Formula  Space group  Case  Functional  Remark  Result
Ge6S3Se2Te  No. 156  neutral V(Se) (site 1 of 2), 36-atom cell, μi = μi(pure element)  MACE-MPA-0 (machine-learned potential)  -  defect formation energy 1.95 eV
FePt2Ni  Pmmm  (110) surface, 4.3 Å film  GGA-PBEsol  -  mean distance to the nearest neighbour 2.544 Å; distance between the film's outermost nuclei 2.114 Å; shortest distance between two atoms 2.542 Å
W3MoS6Se2  Cm  sheet, 1 layer  PBE+D3(BJ)  -  energy of formation -0.78 eV/atom
ordered Sn0.25Si0.25Ge0.5  No. 160  +3% biaxial strain in the (0001) plane ({111} of the parent cubic lattice)  DFT-LDA  -  density of states within about 0.4 eV of the Fermi level 0.093 states/eV per atom
WMoSe2Te2  No. 187  Bi(Mo), 1 out of 4  rev-vdW-DF2  -  lattice constant a 3.537 Å; lattice constant c 13.27 Å; mean distance from the doped site to its 6 nearest neighbours 2.803 Å; change in volume per atom 4.905 %
gamma-molybdenum monocarbide  -  (11-20) surface plane, film 5.8 angstroms in thickness  GGA-PBE  doubtful: it includes the strain energy of another functional's geometry  surface energy 3.35 J/m2
TiPt3  -  film with its surfaces parallel to the (111) planes, around 9 angstroms thick, outermost platinum swapped out for iridium  r2SCAN meta-GGA  -  work function 5.28 eV
GaB3P4  No. 215  -  GGA-PBEsol  -  shear modulus (Hill average) 112.5 GPa; Young's modulus (Hill average) 265.9 GPa; highest zone-centre vibration of the computed cell 710.3 cm⁻¹; energy of mixing from BP and GaP in the F-43m structure 208.1 meV/atom; Poisson's ratio (Hill average) 0.182; Vickers hardness (empirical estimate) 16.99 GPa
CrNiTe2  Imm2  (010) surface, 5.7 Å film  GGA-PBEsol  -  density of states within about 0.2 eV of the Fermi level 0.847 states/eV per atom; spin polarisation near the Fermi level 16.56 %; largest spin moment on one atom 4.173 μB
InGaN2  P3m1  (11-20) surface, 5.0 Å film  PBE+D4  doubtful: it includes the strain energy of another functional's geometry  surface energy 1.71 J/m2
InAlAsSb  No. 156  (11-20) surface plane, film 6.5 angstroms in thickness  r2SCAN meta-GGA  -  surface energy 0.57 J/m2
FeB-type titanium monosilicide  -  (100) surface plane, film 12.9 angstroms in thickness  GGA-PBE  doubtful: it includes the strain energy of another functional's geometry  surface energy 2.49 J/m2
MoTe4Br  -  neutral Mo vacancy in a sheet, 36-atom cell, from the pure elements  revTPSS  doubtful: it includes the strain energy of another functional's geometry  defect formation energy 2.45 eV
HfZrTi2N4  No. 139  (100) surface plane, film 11.0 angstroms in thickness  GGA-PBEsol  -  mean distance to the nearest neighbour 2.136 Å; distance between the film's outermost nuclei 8.949 Å; shortest distance between two atoms 2.035 Å
TiNbRu4Al2  R-3m  Ge substituting for Al, 1 in 8  GGA-PBEsol  doubtful  density of states within about 0.4 eV of the Fermi level 0.375 states/eV per atom
AlB2P2Sb  P3m1  -  GGA-PBE  -  calculated band gap 0.39 eV
Rb2NaFeF6  No. 225  -  PBE+U  -  largest spin moment on one atom 4.262 μB
MoN  P3m1  neutral O interstitial, 36-atom cell, N-rich  r2SCAN+rVV10  doubtful: it includes the strain energy of another functional's geometry  defect formation energy 1.52 eV
ThSc3As4  Pm-3m  neutral Th vacancy, 32-atom cell  r2SCAN meta-GGA  -  mean outward shift of the defect site's first shell of neighbours -0.094 Å; largest shift of a host atom 0.094 Å
TaNbC2  R-3m  W substituting for Nb, 1 in 7  GGA-PBEsol  -  lattice constant a 3.139 Å; lattice constant c 15.37 Å; mean distance from the doped site to its 6 nearest neighbours 2.208 Å; change in volume per atom -0.538 %
TaMoS3Se  No. 156  Bi(Ta), 1 out of 4  r2SCAN+D3(BJ)  -  lattice constant a 3.352 Å; lattice constant c 12.41 Å; mean distance from the doped site to its 6 nearest neighbours 2.674 Å; change in volume per atom 4.504 %
ordered Ta0.25Nb0.75N  No. 187  (11-20) surface plane, film 5.9 angstroms in thickness  GGA-PBE  -  density of states within about 0.2 eV of the Fermi level 0.670 states/eV per atom
ordered ZnS0.8Te0.2  No. 119  (100) surface plane, film 6.0 angstroms in thickness  GGA-PBE  -  mean distance to the nearest neighbour 2.343 Å; distance between the film's outermost nuclei 4.736 Å; shortest distance between two atoms 2.297 Å
ordered PdSe0.75S1.25  No. 146  I(S) (site 3 of 3), x_I = 20%  GGA-PBEsol  -  density of states within about 0.4 eV of the Fermi level 0.596 states/eV per atom